DFT results

Task: estimate the one-shot HSE06 on r2SCAN+rVV10 orbitals and geometries result for an isolated slab with 8 metal-atom layers built from bulk ferroelectric Pca21 ZrO2 in the (011) orientation (polarization along c, 1 F⁻ adsorbed on the positive surface and 1 H⁺ on the negative surface per 38 Å² cell) (remark: not checked against measurements).
Answer: specific surface energy (mean of both faces, relative to the crystal and free HF at 0 K) 0.92 J/m2, E − E_ref (ref.: bulk monoclinic P21/c with isolated HF at 0 K) 334.0 meV per cation and total energy of the corresponding bulk phase relative to the bulk m-phase (P21/c) 62.4 meV per cation

Task: estimate the LDA on r2SCAN+rVV10 geometries result for a free-standing (100) film of 6 cation layers cut from monoclinic (P21/c) HfO2 (at +3% biaxial strain, bare) (remark: not checked against measurements).
Answer: specific surface energy (mean of both faces, relative to the equally strained crystal) 1.90 J/m2, energy relative to the unstrained bulk monoclinic (P21/c) phase 681.7 meV per cation, energy of the equally strained parent crystal relative to the unstrained bulk monoclinic (P21/c) phase 110.8 meV per cation and magnitude of the vacuum-level offset between the two faces 0.00 eV